| Formula | Symmetry | Functional | ΔH_mix relative to Fe3Co (Fm-3m) and Fe3Ni (Fm-3m) [meV per atom] | G_VRH [GPa] | Hill-averaged Young's modulus [GPa] | Maximum phonon frequency at Γ (simulation cell) [cm⁻¹] | Poisson's ratio νH in the Hill approximation | Isotropic aggregate VP [km/s] |
|---|---|---|---|---|---|---|---|---|
| CoFe12Ni3 | Pm-3m, cubic | GGA-PBEsol | -2.530 | 88.71 | 232.5 | 312.5 | 0.310 | 6.173 |